Simulation summary

SnGe11Si2 (Cm), neutral Ge vacancy (site 9 of 11), 42-atom cell, from the pure elements
functional: LDA
remark: doubtful: it includes the strain energy of another functional's geometry
formation energy: 2.42 eV

FH2K2Rb (I4/mmm), V_H^0 defect, 30-atom cell, from the pure elements
functional: HSE06
remark: doubtful: it includes the strain energy of another functional's geometry
formation energy: 1.10 eV

Cu5Na8O10 (Cm), V_Cu^0 defect (site 2 of 3), 46-atom cell, from the pure elements
functional: PBEsol
formation energy: 0.56 eV

CHfNZr (I-4m2), Hf_Zr^0 defect (next to 4 C and 2 N), 32-atom cell, from the pure elements
functional: PET-OMat-S (machine-learned potential)
formation energy: -0.15 eV

Au2La3Rh7 (C2/m), V_Rh^0 defect (6-fold site), 36-atom cell, from the pure elements
functional: PET-OMat-S (machine-learned potential)
formation energy: 1.95 eV

ordered Cd0.875Zn0.125Se (Cm), V_Se^0 defect (site 8 of 8), 32-atom cell, from the pure elements
functional: LDA
remark: doubtful: it includes the strain energy of another functional's geometry
formation energy: 3.10 eV

Ca2Pt4Sn3Zn (P-4m2), V_Sn^0 defect (5-fold site), 30-atom cell, from the pure elements
functional: HSE06
remark: doubtful: it includes the strain energy of another functional's geometry
formation energy: 1.90 eV

FeAlGe (I4mm), neutral Al-on-Ge antisite, 27-atom cell, from the pure elements
functional: r2SCAN
formation energy: -0.77 eV

Ni4Sb4Sr3 (I-42m), V_Ni^0 defect, 33-atom cell, from the pure elements
functional: PBEsol
formation energy: 0.45 eV

Mg3Ga (Pmmn), neutral Mg vacancy (site 1 of 2), 32-atom cell, Ga-rich
functional: HSE06
remark: doubtful: it includes the strain energy of another functional's geometry
formation energy: -0.16 eV

Sr4Zn (Pm-3m), V_Zn^0 defect, 35-atom cell, Sr-rich
functional: r2SCAN
formation energy: -0.03 eV

Cd6STe5 (P3m1), neutral F interstitial, 36-atom cell, from the pure elements
functional: r2SCAN
formation energy: -2.07 eV

Mo3S3I (R-3), neutral Mo vacancy, 28-atom cell, from the pure elements
functional: r2SCAN
formation energy: 2.27 eV

Nb14PtRu (Cmmm), H_i^0 defect, 32-atom cell, from the pure elements
functional: HSE06
remark: doubtful: it includes the strain energy of another functional's geometry
formation energy: -0.56 eV

SrMgPd5P2 (P4/mmm), neutral Mg interstitial, 36-atom cell, from the pure elements
functional: HSE06
remark: doubtful: it includes the strain energy of another functional's geometry
formation energy: 2.37 eV

Nb2Ni3Rh3 (Pmmm), Ni_Rh^0 defect (site 1 of 3), 32-atom cell, from the pure elements
functional: r²SCAN+rVV10
formation energy: 0.54 eV